First-principles data

r2SCAN+rVV10 predicts that a free-standing (110) slab of monoclinic (P21/c) Hf0.5Zr0.5O2 with 8 cation layers (alternating Hf/Zr layers, coverage of 3 HCl per 38 Å² surface cell on each side) (remark: not checked against measurements; sensitive to the arrangement of H) has a mean QTAIM charge of the cations in cation plane 7 from the surface with the higher vacuum level of 2.65 e and a mean QTAIM charge of the cations in cation plane 8 from the surface with the higher vacuum level of 2.62 e.